DFT results

With rev-vdW-DF2, we obtain for CH3NC(CH3)NCH2* on Al-terminated NiAl(100) (remark: this method missed its lab check on binding energies) a Gibbs free energy change on adsorption (harmonic) at 200 °C and 10 Pa of -2.69 eV, a Gibbs free energy change on adsorption (harmonic) at 300 °C and 10 Pa of -2.38 eV and a Gibbs free energy change on adsorption (harmonic) at 400 °C and 10 Pa of -2.07 eV.
With r2SCAN+rVV10//rev-vdW-DF2, we obtain for CH3Cl* on Al-terminated Ni2Al3(10-11) (remark: the same calculation in rev-vdW-DF2 missed its lab check on binding energies) a Gibbs free energy change on adsorption (harmonic) at 200 °C and 10 Pa of 0.55 eV, a Gibbs free energy change on adsorption (harmonic) at 300 °C and 10 Pa of 0.76 eV and a Gibbs free energy change on adsorption (harmonic) at 400 °C and 10 Pa of 0.96 eV.